Compound, Symmetry, Method, Result
BaSc2P2, "I4/mmm, tetragonal", r²SCAN+rVV10, magnitude of the Sc quadrupole coupling constant 9.89 MHz; position of the highest-frequency peak in the scandium NQR spectrum 2.12 MHz; V_zz(P) 1.31 ×10²¹ V/m²; electric field gradient asymmetry η at the phosphorus nucleus 0.00
La6GeAs2S3, "C2/m, monoclinic", r²SCAN+rVV10, magnitude of the As quadrupole coupling constant 11.6 MHz; position of the highest-frequency peak in the arsenic NQR spectrum 5.92 MHz
NaSr3Be3(BO3)3F4, "R3m, rhombohedral", r²SCAN, magnitude of the Sr quadrupole coupling constant 16.3 MHz; position of the highest-frequency peak in the strontium NQR spectrum 2.63 MHz; V_zz(Be) 0.77 ×10²¹ V/m²; electric field gradient asymmetry η at the beryllium nucleus 0.01; magnitude of the Be quadrupole coupling constant 0.991 MHz; position of the highest-frequency peak in the beryllium NQR spectrum 0.496 MHz
Cu4MnS4, "I-42m, tetragonal", r²SCAN, magnitude of the S quadrupole coupling constant 3.77 MHz; position of the highest-frequency peak in the sulfur NQR spectrum 1.92 MHz
SrMnIrSi2, "I-4m2, tetragonal", r²SCAN, magnitude of the Mn quadrupole coupling constant 4.20 MHz; position of the highest-frequency peak in the manganese NQR spectrum 1.26 MHz; V_zz(Si) 2.67 ×10²¹ V/m²; electric field gradient asymmetry η at the silicon nucleus 0.47
La2Ni2In, P4/mbm, r²SCAN, magnitude of the Ni quadrupole coupling constant 23.8 MHz; position of the highest-frequency peak in the nickel NQR spectrum 11.9 MHz; V_zz(In) 5.76 ×10²¹ V/m²; electric field gradient asymmetry η at the indium nucleus 0.00; magnitude of the In quadrupole coupling constant 108 MHz; position of the highest-frequency peak in the indium NQR spectrum 17.9 MHz
Ga2GeTe4, "I-42m, tetragonal", r²SCAN+rVV10, magnitude of the Ge quadrupole coupling constant 8.26 MHz; position of the highest-frequency peak in the germanium NQR spectrum 1.38 MHz; V_zz(Te) -27.7 ×10²¹ V/m²; electric field gradient asymmetry η at the tellurium nucleus 0.51
CaNiO3, "I4/mcm, tetragonal", r²SCAN+U, magnitude of the Ni quadrupole coupling constant 5.78 MHz; position of the highest-frequency peak in the nickel NQR spectrum 2.89 MHz